First-principles data

We ran DFT (PBEsol) on Ag2In2Sn (space group Cm) (+2% biaxial strain in the (100) plane) and found that its maximum first-shell bond length around indium is 3.311 angstrom and its lattice strain perpendicular to the (100) planes is -3.843 %. When In7AlN8 (space group Pm, no. 6) (+0.5% biaxial strain in the (001) plane) is calculated with r2SCAN meta-GGA, the maximum first-shell bond length around indium is 2.266 angstrom and the lattice strain perpendicular to the (001) planes is -0.365 %. We ran r2SCAN meta-GGA on YScIn2N4 (space group Pm, no. 6) (+1.5% biaxial strain in the (001) plane) and found that its maximum first-shell bond length around indium is 2.418 angstrom and its lattice strain perpendicular to the (001) planes is -0.782 %. When thortveitite-type In2Ge2O7 (space group C2/m) (at 1.5 GPa) is calculated with r2SCAN meta-GGA, the maximum first-shell bond length around indium is 2.225 angstrom and the ΔV/V_0 is -1.023 %. When YSc4In2N7 (space group Cm, no. 8) (+1.2% uniaxial strain along [010]) is calculated with DFT (PBEsol), the maximum first-shell bond length around indium is 2.385 angstrom and the ⟨ε_⊥⟩ is -0.251 %. We ran DFT (PBEsol) on InGaAl2Sb4 (space group Cm, no. 8) (-0.5% uniaxial strain along [001]) and found that its maximum first-shell bond length around indium is 2.810 angstrom and its ⟨ε_⊥⟩ is 0.133 %. When Y2In2AlN5 (space group Imm2) (at 6 GPa) is calculated with DFT (PBE), the maximum first-shell bond length around indium is 2.416 angstrom and the ΔV/V_0 is -3.323 %. When In3Na5O4 (space group Pmm2) (-1% uniaxial strain along [010]) is calculated with r2SCAN meta-GGA, the maximum first-shell bond length around indium is 2.260 angstrom. We ran DFT (PBEsol) on Ni2InSb (space group Pmn21, no. 31) and found that its maximum first-shell bond length around indium is 2.804 angstrom. When InGaAlAs3 (space group Imm2) (-1% uniaxial strain along [010]) is calculated with DFT (PBE), the maximum first-shell bond length around indium is 2.642 angstrom and the ⟨ε_⊥⟩ is 0.249 %. We ran r2SCAN meta-GGA on InGa3Al2N6 (space group Cm, no. 8) (+1% uniaxial strain along [010]) and found that its maximum first-shell bond length around indium is 2.131 angstrom and its ⟨ε_⊥⟩ is -0.248 %. We ran DFT (PBE) on In4PAs2Sb (space group Amm2, no. 38) (-1.6% uniaxial strain along [010]) and found that its maximum first-shell bond length around indium is 2.800 angstrom and its ⟨ε_⊥⟩ is 0.432 %. When In5Te3S2 (space group I4/mmm, no. 139) (-4.5% uniaxial strain along [100]) is calculated with DFT (PBEsol) (remark: doubtful: the result may have an error that comes from the set-up or the analysis), the maximum first-shell bond length around indium is 3.014 angstrom. When YZnIn (space group Imma, no. 74) (+3% uniaxial strain along [010]) is calculated with DFT (PBE), the maximum first-shell bond length around indium is 3.411 angstrom and the ⟨ε_⊥⟩ is -0.680 %. We ran DFT (PBE) on NiAl2In (space group P2/m) (-1.2% biaxial strain in the (001) plane) and found that its maximum first-shell bond length around indium is 3.019 angstrom and its lattice strain perpendicular to the (001) planes is 1.023 %. When AuAg2CuIn12 (space group Pmm2, no. 25) is calculated with r2SCAN meta-GGA, the maximum first-shell bond length around indium is 3.344 angstrom. We ran DFT (PBE) on InAl3Sb4 (space group Pmm2) and found that its maximum first-shell bond length around indium is 2.851 angstrom. We ran DFT (PBE) on InAuS3 (space group C2/c, no. 15) (+1.2% biaxial strain in the (100) plane) and found that its maximum first-shell bond length around indium is 2.950 angstrom and its lattice strain perpendicular to the (100) planes is -1.034 %. We ran DFT (PBE) on In2GeSiO7 (space group Cm, no. 8) (+1.5% biaxial strain in the (100) plane) and found that its maximum first-shell bond length around indium is 2.290 angstrom and its lattice strain perpendicular to the (100) planes is -1.585 %. We ran DFT (PBEsol) on In2GaAl3N6 (space group Cm, no. 8) (-1.6% uniaxial strain along [010]) and found that its maximum first-shell bond length around indium is 2.164 angstrom and its ⟨ε_⊥⟩ is 0.419 %. When Ca2In2O5 (space group Ima2) is calculated with DFT (PBE), the maximum first-shell bond length around indium is 2.279 angstrom. When In2Ga3Al3N8 (space group Cm, no. 8) (+1% uniaxial strain along [001]) is calculated with DFT (PBE), the maximum first-shell bond length around indium is 2.159 angstrom and the ⟨ε_⊥⟩ is -0.260 %. We ran DFT (PBEsol) on In3Ga2P3As2 (space group Imm2, no. 44) (+0.5% biaxial strain in the (001) plane) and found that its maximum first-shell bond length around indium is 2.605 angstrom and its lattice strain perpendicular to the (001) planes is -0.517 %. When MnInAl (space group Fmmm, no. 69) (-2.4% biaxial strain in the (010) plane) is calculated with DFT (PBEsol), the maximum first-shell bond length around indium is 3.198 angstrom and the lattice strain perpendicular to the (010) planes is 0.742 %. When YSc2InN4 (space group Pmm2, no. 25) (+1% biaxial strain in the (001) plane) is calculated with r2SCAN meta-GGA, the maximum first-shell bond length around indium is 2.418 angstrom and the lattice strain perpendicular to the (001) planes is -0.511 %. When InGaSb2 (space group Cm, no. 8) (+1.2% biaxial strain in the (100) plane) is calculated with DFT (PBEsol), the maximum first-shell bond length around indium is 2.838 angstrom and the lattice strain perpendicular to the (100) planes is -0.701 %. We ran DFT (PBE) on Sc3In2AlN6 (space group C2/m, no. 12) (+1.5% biaxial strain in the (001) plane) and found that its maximum first-shell bond length around indium is 2.371 angstrom and its lattice strain perpendicular to the (001) planes is -0.773 %. We ran r2SCAN meta-GGA on In6P5As (space group C222, no. 21) (-1.2% biaxial strain in the (001) plane) and found that its maximum first-shell bond length around indium is 2.613 angstrom and its lattice strain perpendicular to the (001) planes is 1.294 %. We ran DFT (PBE) on In2PAs (space group Pmn21, no. 31) (-1% uniaxial strain along [100]) and found that its maximum first-shell bond length around indium is 2.668 angstrom and its ⟨ε_⊥⟩ is 0.266 %. When InSn5 (space group F222, no. 22) (+2% biaxial strain in the (001) plane) is calculated with DFT (PBE), the maximum first-shell bond length around indium is 3.292 angstrom and the lattice strain perpendicular to the (001) planes is -1.645 %. We ran PBE+D3(BJ) on In2GaSe3 (space group C2/m, no. 12) (-3% biaxial strain in the (001) plane) and found that its maximum first-shell bond length around indium is 2.724 angstrom and its lattice strain perpendicular to the (001) planes is 7.450 %. When In4PSb3 (space group Cm, no. 8) (+1.6% biaxial strain in the (010) plane) is calculated with DFT (PBEsol), the maximum first-shell bond length around indium is 2.899 angstrom and the lattice strain perpendicular to the (010) planes is -1.064 %.